Simulation summary

BaTi4O9 (barium tetratitanate) (#59) | r2SCAN+U | net magnetization 0.0 μ_B/atom
L12 CrPd3 (#221) | DFT (r2SCAN) | net magnetization 0.0 μ_B/atom